| Formula | Case | Theory | qB(reacting W, TS) from Bader charge analysis [e] | qB(reacting Si, TS) from Bader charge analysis [e] | qB(reacting C, TS) from Bader charge analysis [e] |
|---|---|---|---|---|---|
| bare W(110) | reaction C3H7Si* → C3H7* + Si* at a full inhibitor layer of trichloro(propyl)silane (bound by Si(nPr)Cl3 → SiC3H7* + 3 Cl*; 1.3 per nm²), 1.48 nm² cell | r²SCAN+rVV10 | 0.22 | -0.03 | -0.48 |